Computed values

- monoclinic Nd4SmTbTa2N8 in C2/m: r2SCAN cell volume per atom 14.5 A^3/atom